DFT results

Calculations on an O atom (bonded to 1 In and 2 Ga; 2.28 Å from the defect) at interstitial H (charge -1; as H on metal; nearest metals Ga at 1.7 Å, Ga at 1.8 Å, Ga at 2.5 Å, In at 2.8 Å and Ga at 3.2 Å) in amorphous InGaZnO4 (cooled at 270 K/ps) with DFT (r2SCAN) (remark: such values missed their lab check; a learned potential made the glass; usually not the lowest form at this charge; includes a lasting rearrangement of the glass) yield a C_Q(¹⁷O) of 5.38 MHz and a η (EFG) of 0.25.